Computed values

CsInSe (P4/nmm)
functional: r2SCAN meta-GGA
onset of strong absorption (10 per μm): 2.278 eV
reflectance at 589 nm: 26.97 %
refractive index at 589 nm: 3.093
extinction coefficient at 589 nm: 0.433
refractive index at 193 nm: 1.192
extinction coefficient at 193 nm: 1.091

Ag3AlGa2S6 (P31m), P31m order with 67% unlike pairs
functional: r2SCAN meta-GGA
onset of strong absorption (10 per μm): 2.462 eV
reflectance at 589 nm: 29.00 %
refractive index at 589 nm: 3.313
extinction coefficient at 589 nm: 0.246
refractive index at 193 nm: 2.439
extinction coefficient at 193 nm: 1.756